Calculated properties

When a Ga atom (bonded to 5 O; to 4 O without the defect; 3.61 Å from the defect) at interstitial H (charge +1; as a hydroxyl; nearest metals Ga at 2.3 Å, Ga at 2.4 Å, Ga at 2.7 Å, Ga at 2.9 Å and Ga at 3.1 Å) in a-GaZnO (Ga:Zn = 5:1) is calculated with LAK on r2SCAN geometries (remark: such values missed their lab check; a learned potential made the glass), the ⁷¹Ga quadrupole coupling constant (C_Q) is -17.2 MHz. When a Ga atom (bonded to 4 O; 3.07 Å from the defect) at interstitial H (charge -1; as a hydroxyl; nearest metals Ga at 2.4 Å, Ga at 2.4 Å, Ga at 2.7 Å, Zn at 2.8 Å and Ga at 3.1 Å) in a-GaZnO (Ga:Zn = 2:1) is calculated with LAK on r2SCAN geometries (remark: such values missed their lab check; a learned potential made the glass; metals trap two of the electrons; includes a lasting rearrangement of the glass), the ⁷¹Ga quadrupole coupling constant (C_Q) is -7.2 MHz. We ran r²SCAN on a Ga atom (bonded to 4 O at 1.82 to 1.90 Å) in a-InGaO (In:Ga = 1:5) (pristine structure from quench run 3) (remark: such values missed their lab check; a learned potential made the glass) and found that its ⁷¹Ga quadrupole coupling constant (C_Q) is 10.8 MHz and its asymmetry parameter η of the electric field gradient tensor is 0.87.